crystal, case, theory, remark, Drude optical mass parallel to a for the undoped host bands rigidly filled with the same number of conduction electrons [m0], conductivity effective mass along b for the undoped host with rigid bands filled to the same electron concentration [m0], "optical effective mass along the c axis (undoped host, rigid bands, same electron concentration) [m0]"
MgZnO2 in space group Pmc2₁ doped to 1.3×10²¹ cm⁻³ with In on the Zn sublattice (6.25% of sites), "ordered alloy, neutral dopants in a periodic supercell, undoped r2SCAN lattice parameters, without SOC", TASK on r2SCAN geometries, the same calculation in HSE06 missed its lab check, 0.502, 0.531, 0.513
Zr-doped MgZnO2 (Pmc2₁) with 3.12% of the Mg sites replaced by Zr (6.6×10²⁰ cm⁻³), "ordered alloy, neutral dopants in a periodic supercell, undoped r2SCAN lattice parameters, without SOC", TASK on r2SCAN geometries, the same calculation in HSE06 missed its lab check, 0.502, 0.531, 0.513